Calculated properties

Q: What does PET-OMAD-S (machine-learned potential) give for Ba$_2$CoNbO$_6$ in Fm$\bar{3}$m?
A: The V/N is 12.3 Å³ per atom.

Task: estimate the HSE result for Sr$_2$Sc$_2$O$_5$ in C2/m.
Answer: calculated E$_{gap}$ 5.20 eV

Q: What does optPBE-vdW give for Np$_2$Rh$_2$Zn in P4/mbm?
A: The heat of formation is -0.29 eV per atom.

Q: What does rev-vdW-DF2 give for HfVTi3S10 in P3m1 (remark: doubtful: the average over energy may be far from the value at the Fermi level itself, and can even change the other way)?
A: The density of states N(E) averaged over approximately E$_F$ ± 0.4 eV is 0.337 states/eV per atom.